Simulation summary

r2SCAN+D3(BJ) run on Ba3GeS2O3 (R3m) (remark: doubtful: it includes the strain energy of another functional's geometry) finished: ΔH_mix relative to Ba3GeO5 (P-43m) and Ba3GeS5 (P-43m) = 28.14 meV per atom
r²SCAN run on Ba3GeS3O2 (Cmm2) (remark: doubtful: the cell and its end members may not have kept one structure) finished: ΔH_mix relative to Ba3GeO5 (P-43m) and Ba3GeS5 (P-43m) = 6.242 meV per atom